{"formula": "In4Se3S", "sg": "P3m1", "case": "+2% biaxial strain in the (0001) plane", "xc": "MACE-MPA-0+D3(BJ) (machine-learned potential)", "energy relative to the unstrained cell [meV/atom]": 6.237, "mean in-plane stress, positive in tension [GPa]": 1.629}
{"formula": "FeMnPt₆", "sg": "P4/mmm, No. 123", "case": "+1% biaxial strain in the (001) plane", "xc": "PET-OMat-S (machine-learned potential)", "energy relative to the unstrained cell [meV/atom]": 1.986, "mean in-plane stress, positive in tension [GPa]": 2.100}
{"formula": "ordered BaHf₀.₅Zr₀.₂₅Ti₀.₂₅O₃", "sg": "I4mm, No. 107", "case": "-1.5% uniaxial strain along [100]", "xc": "PET-OMAD-S (machine-learned potential)", "remark": "doubtful", "energy relative to the unstrained cell [meV/atom]": 2.808, "uniaxial stress, positive in tension [GPa]": -4.338}
{"formula": "Pt3PdSi4", "sg": "Pm", "case": "-1.6% biaxial strain in the (001) plane", "xc": "PET-OMat-S (machine-learned potential)", "energy relative to the unstrained cell [meV/atom]": 6.667, "mean in-plane stress, positive in tension [GPa]": -4.208}